## Sr4Hf2.286Ti0.714O10 (space group I4/mmm), random alloy
r2SCAN results
formation energy per atom: -3.5 eV/atom

## Ba4Ir3O10 (space group Cmce), (010) surface, ending in O over Ba and Ir
r2SCAN results
WF: 2.6 eV

## (110) Ba9Ge4O surface (space group I4/m), outermost layer Ba, subsurface Ge
r2SCAN results
perpendicular relaxation of the outermost barium atoms away from the slab's central plane: -0.34 Å

## (11-21) Ag3Al2La surface (space group P6/mmm), outermost layer Ag, subsurface LaAg2Al2
r2SCAN results
WF: 3.7 eV